Calculated properties

According to r2SCAN, Ta4AlP [P4/mcc, No. 124] has a NN Ta–P separation of 2.56 Å and a nearest-neighbour Al–Al distance of 2.57 Å.
According to r2SCAN+rVV10, CaLaN [P3m1, No. 156] has an average imaginary part of the interband relative permittivity (800–2500 nm) of 24.
At the r2SCAN+rVV10 level, BiSbTe3 [P2/m, No. 10] shows a hole DOS effective mass of 0.17 m_0, an effective valence band density of states (300 K) of 1.8e+18 cm⁻³ and an energy separation between the two highest valence bands of 0.94 eV.
According to r2SCAN, La2NiS [Cmcm, No. 63] has a DOS at EF of 0.73 per eV per atom.
According to r2SCAN, Tm2Cu2In [P4/mbm] has a modulus of elasticity in shear of 39.3 GPa, an elastic modulus of 102 GPa, a Poisson's ratio of 0.30, a mass density of 9.62 g/cm³, a bulk modulus of 83.2 GPa and a universal anisotropy index A^U of 0.33.
According to r2SCAN, Ag2AuZn [I4/mmm, No. 139] has a reflectivity at 450 nm of 71 %, a reflectivity at 550 nm of 89 %, a reflectivity at 633 nm of 92 % and a reflectivity at 650 nm of 93 %.
At the HSE06 level, CsLuPo2 [R-3m] shows a calculated band gap Eg of 1.69 eV.
At the r2SCAN+U level, MnPdRuO6 [C2/c, No. 15] shows an elastic modulus c44 of 82.0 GPa, an elastic modulus c55 of 96.6 GPa, an elastic modulus c66 of 88.7 GPa, an elastic modulus c15 of 63.7 GPa, an elastic modulus c25 of 2.2 GPa and an elastic modulus c35 of 48.0 GPa.
According to r2SCAN, Pd3Au2Ga2 [C2/m, No. 12] has an elastic modulus c44 of 35.7 GPa, an elastic modulus c55 of 20.7 GPa, an elastic modulus c66 of 64.7 GPa, an elastic modulus c15 of 7.4 GPa, an elastic modulus c25 of 21.1 GPa and an elastic modulus c35 of 20.0 GPa.
At the r2SCAN level, LiMgInCl6 [P-31c, No. 163] shows a NN Mg–Cl separation of 2.50 Å, a NN In–Cl separation of 2.53 Å and a NN Li–Cl separation of 2.67 Å.
According to r2SCAN, Y3Rh8In [R3m] has an E_f of -0.65 eV atom⁻¹.
At the r2SCAN level, La2Sc2Ga2O [I4/mmm, No. 139] shows a NN Sc–O separation of 2.20 Å, a NN La–O separation of 2.73 Å and a NN Sc–Ga separation of 2.96 Å.
According to r2SCAN+rVV10, CaLa2Bi3 [Immm] has a Fermi-level DOS projected onto Ca 3d orbitals (per eV per Ca atom) of 0.32, a Fermi-level DOS projected onto La 5d orbitals (per eV per La atom) of 0.27, a Fermi-level DOS projected onto La 4f orbitals (per eV per La atom) of 0.15, a Fermi-level DOS projected onto Bi 6s orbitals (per eV per Bi atom) of 0.004 and a Fermi-level DOS projected onto Bi 6p orbitals (per eV per Bi atom) of 1.03.
According to r2SCAN, Sc4SiC2Bi [P-6m2, No. 187] has a V/N of 17.6 Å^3/atom.
At the HSE06 level, Ba8Fe8O21 [P1, No. 1] shows a calculated band gap Eg of 1.37 eV.
At the r2SCAN level, SrPdPtGa2 [P4/nmm, No. 129] shows a ρλ figure of merit along the worst transport axis of 30.9 ×10⁻¹⁶ Ω m².
At the r2SCAN level, HfTiP2 [P-3m1, No. 164] shows a free-carrier plasma energy without interband screening of 3.01 eV, a smallest eigenvalue of the unscreened plasma frequency tensor of 2.16 eV, a lowest bulk plasmon energy of 19.65 eV, a localized surface plasmon resonance quality factor −ε1/ε2 at 633 nm of 0.16, a solar absorptance of an opaque sample of 45 % and a luminous transmittance T_lum for a 10 nm thin film of 30 %.
At the r2SCAN level, Hf2MoPd [P4/mmm, No. 123] shows an interband part of Im ε(ω) at a photon energy of 0.5 eV of 58, an interband part of Im ε(ω) at a photon energy of 0.75 eV of 48, an interband part of Im ε(ω) at a photon energy of 1 eV of 37, an interband part of Im ε(ω) at a photon energy of 1.25 eV of 28, an interband part of Im ε(ω) at a photon energy of 1.5 eV of 22 and an interband part of Im ε(ω) at a photon energy of 2 eV of 22.
At the r2SCAN+rVV10 level, FrHCl2 [Immm, No. 71] shows an energy above the convex hull of 21 meV/atom, a mass density of 3.54 g/cm³ and a formation enthalpy with spin-orbit coupling of -1.464 eV atom⁻¹.
At the r2SCAN level, Hf2IrPt5 [Pbam, No. 55] shows a zz component of the Hf electric-field-gradient tensor in its principal axis system of -1.05 ×10²¹ V/m², an EFG asymmetry (Hf) of 0.82, a Hf NQCC (absolute value) of 85.5 MHz and a position of the highest-frequency peak in the hafnium NQR spectrum of 17.0 MHz.
At the r2SCAN level, TaVIr2Ge2 [Pm, No. 6] shows an electron density-of-states effective mass of 0.47 m_0, a conduction band effective density of states Nc at 300 K of 8.1e+18 cm⁻³, a splitting between the lowest and second-lowest conduction bands of 0.10 eV, a hole effective mass of 0.82 m_0, a hole DOS effective mass of 1.4 m_0 and an effective valence band density of states (300 K) of 4.3e+19 cm⁻³.
According to r2SCAN, Zr6GaSb2 [P-62m, No. 189] has a reflectance trough wavelength of 480 nm and a reflectance at the dip of 40 %.
According to r2SCAN, MgRh2Zn2 [P4/mbm, No. 127] has an elastic modulus c11 of 194 GPa, an elastic modulus c12 of 117 GPa, an elastic modulus c13 of 116 GPa, an elastic modulus c33 of 235 GPa, an elastic modulus c44 of 81.7 GPa and an elastic modulus c66 of 43.9 GPa.
According to r2SCAN, YAlGe2 [I4/mmm, No. 139] has a free-carrier plasma energy without interband screening of 4.17 eV, a smallest eigenvalue of the unscreened plasma frequency tensor of 2.53 eV, a lowest bulk plasmon energy of 15.78 eV, a solar absorptance of an opaque sample of 45 %, a luminous transmittance T_lum for a 10 nm thin film of 17 % and a spectral width of the indefinite-permittivity range of 0.00 eV.